Simulation summary

Crystal & Case & Method & Remark & Segregation energy from the film's middle (negative if favorable) [eV per La] \\
\hline
free-standing (001) slab of antipolar orthorhombic (Pbca) HfO$_2$ with 6 cation layers & indexed using lattice constants 10.0 × 5.2 × 5.0 Å, uncoated, 1 V_O and 2 Hf-site La per lateral cell of 52 Å², dopants confined to the second cation plane from the top & PBEsol on r²SCAN+rVV10 geometries & the same calculation in r2SCAN+rVV10 missed its lab check; includes a lasting rearrangement of the host & -0.356 \\